crystal	space group	measured	method	remark	bulk modulus B [GPa]
V7Ir	I4/mmm	-	HSE06	-	239
barium selenide	P63/mmc, #194	BaSe (NaCl type, Fm-3m): bulk modulus = 36 GPa (mean cation polyhedral modulus, equals crystal's by symmetry)	BEEF-vdW	-	33
lithium hexafluorogermanate	R3, #146	-	PET-MAD-S 1.6 (machine-learned potential)	-	41
CoPtRuV	Pmmm, #47	-	PET-OMat-S (machine-learned potential)	-	233
Zn2SeTe	Cm	-	PET-OMat-S (machine-learned potential)	-	47
Pt3Ti2	Cmcm, #63	-	PET-OMat-S (machine-learned potential)	-	185
Ag9NiTa2	P4/mmm, #123	-	SevenNet-0 (machine-learned potential)	doubtful: it relaxed to a cell whose proportions differ from the given one's by over 8%	107
In2IrMg4Pd	P-6m2, #187	-	MACE-MPA-0 (machine-learned potential)	-	72
CuNiTiW	Pm, #6	-	SevenNet-0 (machine-learned potential)	doubtful: it relaxed to a cell whose proportions differ from the given one's by over 8%	215
GePSb2Sc4	P-3m1, #164	-	MACE-MPA-0 (machine-learned potential)	-	69
BiCu3Se4	I-42m, #121	-	PET-OMat-S (machine-learned potential)	-	58
HfNNb	P4/nmm, #129	-	r2SCAN	-	220